First-principles data

formula & symmetry & method & crystallographic density D$_x$ [g/cc] & energy above the lowest-energy combination of other phases [meV per atom] \\
\hline
NH4SiBr3 & R3c & r2SCAN+D4 & 2.71 & 121 \\